Computed values

We ran VASP (PBEsol with hybrid band edges) on a crystal of ZnO grown under hydrogen at 10^0 bar, anion share 0.95 and a temperature of 1300 °C, with lithium doping of 10^20.3 per cm³ (remark: hydrogen from H2 or its compound with the anion, whichever gives it the lower chemical potential) and found that its acceptor ionisation energy is 0.400 eV.

We ran r2SCAN meta-GGA on Nd2AlO3N in I4mm and found that its ΔEf is -3.04 eV/atom.

We ran r2SCAN meta-GGA on Cs2Pb2O3 in I213 and found that its calculated min. direct gap is 2.09 eV.

We ran r²SCAN+rVV10 on the (001) surface of ZnNiF6 in P21/c (against: water) and found that its VBM depth below vacuum (semi-local functional) is 10.14 eV and its EA (semi-local DFT) is 8.33 eV.

When Ge in the Si(001) surface at a strain of −3% and Br chemical potential Δμ = −0.6 eV is calculated with r2SCAN meta-GGA, the γ_surf is 1.00 J/m2, the clearing threshold in Δμ is -1.01 eV, the average surface stress f is -0.00398 N/m, the distance to the nearest phase transition is 0.38 eV and the segregation energy E_seg is -0.0270 eV.

When CdBe2SiSe5 in P1 is calculated with r2SCAN meta-GGA, the volume per atom is 22.0 Å^3/atom.

When KYS2 in R-3m is calculated with r2SCAN meta-GGA, the calculated min. direct gap is 3.45 eV.

When the (001) surface of KMo2P2 in I4/mmm is calculated with DFT (PBE), the E_vac − EF is 1.72 eV.

We ran r2SCAN meta-GGA on EuScS2 in R-3m and found that its volume per atom is 20.9 Å^3/atom.

We ran rev-vdW-DF2 on WO2I2 in I4/mmm and found that its volume per atom is 24.7 Å^3/atom.

When InAs, doped with 10^18.85 cm⁻³ Be, grown at 900 °C with anion share 0.5 is calculated with VASP (PBEsol) (remark: in holes, at the solubility limit), the log₁₀ of the upper limit on doping in cm⁻³ is 20.28.

We ran r2SCAN meta-GGA on KPbBiF6 in P-6 and found that its calculated min. direct gap is 5.49 eV.

When MnCu3Be4 in Im-3m is calculated with r2SCAN meta-GGA, the ΔEf is -0.07 eV/atom.

We ran r2SCAN meta-GGA on the (010) surface of Lu3Ir in Pnma and found that its specific surface energy is 1.17 J/m2.

When monoclinic As2Se3 in P21/c is calculated with r²SCAN+rVV10, the net magnetization is 0.00 μ_B/atom.

We ran r2SCAN meta-GGA on NiRhSn4 in P4/mmm and found that its ΔEf is -0.28 eV/atom.

We ran r2SCAN meta-GGA on scandium oxide chloride in Pmmn and found that its optical dielectric constant calculated with r2SCAN is 3.33.

We ran DD-r²SCANH with spin-orbit coupling on alpha-LiFeO2-type lithium indate and found that its minimum direct energy gap less the fundamental gap with the dielectric-dependent hybrid DD-r²SCANH is 0.72 eV.

When three-coordinated vacancy in HfO2 (Δμ(O) = −1.9 eV) is calculated with VASP (HSE06 single points, Freysoldt) (remark: Fermi level 2 eV below the conduction edge), the formation energy of the defect is 4.33 eV.

When Pb2SnO6 in P-31m is calculated with r²SCAN+rVV10, the net magnetization is 0.00 μ_B/atom.

When WS2, doped with 10^20.61 cm⁻³ Nb, grown at 1100 °C with anion share 0.85 is calculated with HSE06 defect energies with mass action (remark: in holes, at the solubility limit), the log₁₀ of the upper limit on doping in cm⁻³ is 20.69.

We ran DD-r²SCANH on disodium thiosulfate in Cmc21 and found that its minimum direct energy gap less the fundamental gap with the dielectric-dependent hybrid DD-r²SCANH is 0.00 eV.

When Ge: the Ge(001) surface with 3 O and 1 P added, structure a8fbac is calculated with our DFT code (PBEsol), the ΔE vs. initial structure is 0.14 eV.

When hexagonal 4H-SiC with Al at a doping level of 10^19.85 cm⁻³ (growth conditions: 1600 °C, anion share 0.7) is calculated with our DFT code (r²SCAN), the log₁₀(p/cm⁻³) is 19.18, the acceptor ionisation energy is 0.160 eV, the log10 dopant solubility [cm^-3] is 20.01 and the supersaturation expressed as a chemical potential difference is -0.119 eV.